Calculated properties

| Compound | Space group | System | Functional | Remark | Result |
|---|---|---|---|---|---|
| chd adsorbed on Ru(0001) precovered with 2.5 acac per nm² | - | 1.59 nm² cell, acac: acetylacetonate, chd: 1,3-cyclohexadiene | rev-vdW-DF2 | this method missed its lab check on clean surfaces | adsorption energy ΔE_ads (exothermic negative) -1.36 eV |
| gas-phase dissociation SbCl2(OiPr)⁻ → SbCl(OiPr) + Cl⁻ | - | - | ωB97M-V//ωB97X-D3(BJ) | not checked against measurements | energy of dissociation at 0 K 1.46 eV |
| (0001) face of AlN with three quarters of its outermost aluminum atoms bound to OH and the remainder to H2O | - | Cl atom (bonded to Si; accepting 2 H bonds from O; one of 2 alike) of intact adsorbed SiH2Cl2, surface coverage 1.00 nm⁻² | HSE06 ΔSCF on r2SCAN+rVV10 geometries | its lab check passed, but had no case like this; the slab has an unscreened polarization field; the surface is metastable, as it has a lower form; the slab's own field lowers the top's lines by roughly 0.55 eV against the substrate's; at best metastable, as a reacted form is lower; a bond of the surface opens | binding energy Eb of the chlorine 2p3/2 level with respect to the vacuum level of the surface without adsorbates (calibrated to one measured line) 203.12 eV |
| Rh(acac)(CO)2* → Rh(CO)2* + acac* step on rhodium (111) precovered with 15.9 Zn per nm² | - | 1.57 nm² cell, acac: acetylacetonate | r2SCAN+rVV10//rev-vdW-DF2 | the same calculation in rev-vdW-DF2 missed its lab check on clean surfaces' barriers; the saddle is mainly another motion than the bond's breaking; the slab's lower magnetic state isn't used; it binds differently on the clean surface | transition-state energy relative to that on the clean surface, both referenced to the gas phase 1.89 eV |
| the aqueous conversion of [Ce(HPO4)(H2PO4)(H2O)4] (distorted pentagonal bipyramidal, doublet, ligand bound by 3 phosphoryl O, protonated at phosphoryl O ×3) to [Ce(HPO4)(H2PO4)(H2O)7] (tricapped trigonal prismatic, doublet, ligand bound by 2 phosphoryl O, protonated at phosphoryl O ×3) | - | balanced by liquid water; ligand, in any protonation state: phosphate | PBE0-D3(BJ)/SMD//B3LYP-D4 with no outer waters | not checked against measurements | ΔG⦵ at 25 °C 24.7 kJ/mol |
| amorphous In-Zn oxide (In:Zn = 1:1) | - | O atom (bonded to 1 In and 3 Zn; 2.98 Å from the defect) at an O vacancy (charge 0; the missing O was bonded to 1 In and 2 Zn; nearest metals In at 1.2 Å, Zn at 1.8 Å, Zn at 1.8 Å, In at 3.4 Å and Zn at 3.5 Å) | HSE06 on r2SCAN geometries | such values missed their lab check; a learned potential made the glass | NQCC C_Q for ¹⁷O -1.27 MHz |
| rhodium replacing one host atom in the outermost plane of the molybdenum (111) surface | - | - | r2SCAN+rVV10 on rescaled rev-vdW-DF2 geometries | the same calculation in rev-vdW-DF2 missed its lab check on pure metals | substitution energy of Rh for Mo relative to bulk Rh and bulk Mo -0.60 eV; energy of the impurity at this site relative to the same kind of site 5.2 Å deep (negative means more stable here) -1.31 eV |
| the reaction Co(tmeda)Cl2* → Co(CH3N(CH2)CH2CH2N(CH3)CH3)Cl2* + H* on Co/Si-terminated CoSi(100) precovered with 10.2 H per nm² | - | 1.56 nm² cell, tmeda: tetramethylethylenediamine | RPBE//rev-vdW-DF2 | the clean surface was searched harder than the layer; it binds differently on the clean surface | transition-state energy relative to that on the clean surface, both referenced to the gas phase 3.18 eV |
| a-In-Zn-O (cation ratio In:Zn = 2:1) | - | Zn atom (bonded to 5 O; 3.79 Å from the defect) at an O vacancy holding one H (charge +1; as H on metal; the missing O was bonded to 3 In and 1 Zn; nearest metals In at 2.0 Å, Zn at 2.2 Å, In at 2.2 Å, In at 2.7 Å and Zn at 3.3 Å) | r²SCAN | not checked against measurements; a learned potential made the glass; without the cell's charged background, about 0.2 eV higher per unit of positive charge; with the core hole its sign may differ | ΔEB(Zn 1s, initial state) with respect to the pristine-film Zn average -0.23 eV; initial-state contribution to the Zn 1s binding energy shift, referenced to the same atom with no defect present 0.05 eV |
| bare rutile GeO2(110) | - | etch step CF4(g) → CF3 (on 1 O) + F (on 1 Ge) (CF4 breaking its C-F bond), 1.07 nm² cell | HSE06-D3(BJ)//r2SCAN+rVV10 | sensitive to the slab's thickness | calculated thin-slab bandgap (before the etch step, surface states included) 3.49 eV; E_HOMO − E_vac of the slab before reaction -9.17 eV; E_LUMO − E_vac of the slab before reaction -5.68 eV; calculated electronic band gap of the thin slab in the transition structure, with surface states included 2.49 eV; calculated energy gap Eg of the thin slab with its surface states after reaction, before product desorption 3.54 eV |
| hydrogen-terminated silicon (111) with one Si-H bond per top-layer atom | - | etch step (*Si)2SiI2 → the surface without it + SiI2(g) (SiI2 leaving; once the site has reacted with 1 HI), 1.15 nm² surface cell | r2SCAN+rVV10 | the saddle may be that of another motion; so low a frequency is only rough | lower bound on the imaginary frequency of the transition state 28 cm⁻¹ |
| 4H-SiC | P63mc | substitutional Be on the Si site complexed with substitutional Cl on the C site, C at the h site, Si at the k site, total moment 0 μB for q = +1 and 1 μB for q = 0, metastable geometry for q = +1 | r²SCAN | depends on the cell's size; such energies were too low in their lab check | vertical PL energy, conduction band electron captured by the defect at q = +1 0.09 eV; vertical photoionization energy for electron emission from charge state 0 1.23 eV; vertical transition energy for radiative hole capture, initial charge state 0 1.38 eV; vertical optical ionization energy, hole to the valence band, initial charge state +1 2.52 eV |
| C_Si with added H near the interface of SiO2 on the 4H polytype of SiC, (11-20) face | - | d = 6.8 Å into 4H-SiC from interface 1 | r²SCAN | one site in one model; not checked against measurements | binding energy of H (positive for bound) referenced to the H interstitial 6.8 Å deep in 4H-SiC, EF at the valence-band maximum of 4H-SiC 1.55 eV; binding energy (positive if bound) relative to interstitial H 6.8 Å into the 4H-SiC, Fermi level at mid-gap of 4H-SiC 1.77 eV; binding energy (positive if bound) relative to interstitial H 6.8 Å into the 4H-SiC, Fermi level at the CBM of 4H-SiC 1.02 eV |
| perovskite-phase SrHfO3 with 1 indium and 1 niobium co-substituted for hafnium in every 8 formula units | - | lowest-energy configuration found, zero stress, space group P-1, pseudocubic axes with a ≤ b ≤ c | DFT-LDA | not checked against measurements | a-axis lattice constant 4.023 angstrom; b 4.032 angstrom; unit-cell dimension c 4.042 angstrom; V per formula unit 65.55 Å3; mean octahedron–anion–octahedron bond angle 155.6 °; maximum deviation of the cell angles from 90° 0.5 ° |
| cubic Y2O3 | - | substitutional Al on the Y site complexed with substitutional N on the O site, charge +2, C1 symmetry, local vibrational mode: the 2nd highest of 5, shared by the defect's Al and N | r²SCAN | its lab check passed, but had no case like this | Δω_harm (¹⁴N → ¹⁵N at the defect N) -4.3 cm⁻¹; Δω_harm (¹⁶O → ¹⁸O at an O site 1.78 Å from the defect Al) -9.6 cm⁻¹ |
| monoclinic ZrO2 | P21/c | interstitial Ag diffusion, path: the lowest for long-range travel, charge +2 | r²SCAN | a rival form or path lies close; the supercell may bias an open shell's anisotropy; not checked against measurements | migration barrier at a hydrostatic volumetric strain of +1.5% 2.456 eV; migration energy at +2% biaxial strain in the (001) plane 2.567 eV; Em under [100] uniaxial stress at -1% strain 2.725 eV; Em under [100] uniaxial stress at +1% strain 2.628 eV |
| the gas-phase protolysis Ir(acac)(CO)2 + HBr → IrBr(CO)2 + Hacac | - | Hacac: acetylacetone (enol), acac: acetylacetonate | r2SCAN-D4//ωB97X-D3(BJ) | the same calculation in ωB97M-V missed its lab check on transition metals' reaction enthalpies | H(products) − H(reactants) at 298 K 68.8 kJ/mol |
| MoSi2(10-11) surface reaction CH2CHCHCH2* → CH2CHCHCH* + H* (hexagonal crystal structure, Si-terminated slab) | - | - | rev-vdW-DF2 | this method missed its lab check | activation energy from the adsorbed reactant 0.60 eV; transition-state energy referenced to the vapor-phase reactant -0.96 eV |
| gaseous Mo(vtms)(CO)4 | - | name: tetracarbonyl(vinyltrimethylsilane)molybdenum | binary-encounter-Bethe (BEB) theory on Hartree-Fock orbitals with an ωB97M-V threshold | not checked against measurements; a structure keeps a stray imaginary mode | electron-impact ionization rate constant (Maxwellian EEDF, Te = 2 eV) 1.2e-15 m³/s; electron-impact ionization rate constant (Maxwellian EEDF, Te = 3 eV) 7.3e-15 m³/s; electron-impact ionization rate constant (Maxwellian EEDF, Te = 5 eV) 4.1e-14 m³/s; electron-impact ionization rate constant (Maxwellian EEDF, Te = 10 eV) 2e-13 m³/s |
| β-Si3N4 | P63/m | interstitial O next to interstitial O, net spin 1 μB at charge -1 and 0 μB at charge -2 | r²SCAN | from an extrapolated curve; such barriers missed their lab check, and real ones can be far lower | Marcus barrier for conduction-band electron capture by the -1 charge state 0.44 eV; classical barrier for hole capture at charge state -2 (configuration-coordinate diagram) 0.08 eV; Marcus activation energy for hole capture by the defect in charge state -2 0.05 eV |
| amorphous SiO2 with 4.1 Si-CH3 per nm² | - | one impact of a neutral 15 eV Ar atom, incident along the normal, aimed at a point 0.1 Å from the highest Si atom, on a line that passes 1.28 Å from H 1.7 Å above the top and 1.40 Å from C 0.8 Å above the top, slab at 0 K, at the moment of the greatest force on the projectile | r2SCAN molecular dynamics | one trajectory, not a mean; a learned potential made the glass | net force on the projectile 18.1 eV/Å; distance r from the incident particle to the nearest Si atom 1.79 angstrom; projectile depth below the topmost host atom (negative if above) -1.18 angstrom |
| amorphous oxide with a metal composition of In:Ga:Zn = 3:1:1 | - | O atom (bonded to 2 In and 2 Zn; 3.87 Å from the defect) at interstitial H (charge +1; as a hydroxyl; nearest metals In at 2.5 Å, Ga at 2.6 Å, In at 2.7 Å, In at 2.7 Å and In at 2.7 Å) | r²SCAN | such values missed their lab check; a learned potential made the glass | NQCC C_Q for ¹⁷O 2.49 MHz; electric-field-gradient (EFG) asymmetry η 0.27 |
| P on Si's site near the interface of SiO2 on Si(001) (model 3) | - | in the silicon, 0.3 Å away from interface 1 | HISS | one site in one model; shallow levels aren't counted | most stable defect charge state with the Fermi energy at the top of the silicon valence band 1 e; most stable charge state for a Fermi level at the Si conduction-band edge 0.00 e |
| corundum (Al2O3) | - | substitutional Y on the Al site complexed with substitutional Y on the Al site, charge -1, spin 1/2, about C1 symmetry, nucleus: O with 3 Al at 1.81 to 2.04 Å and 1 Y at 2.26 Å, 3.09 Å from the atom with the most spin | r2SCAN on HSE06 geometries | in a test radical the isotropic part was over 25% off the all-electron value | ¹⁷O isotropic hyperfine coupling constant -54.1 MHz; anisotropic part b of the ¹⁷O hyperfine interaction (A∥ = a_iso + 2b) -3.53 MHz |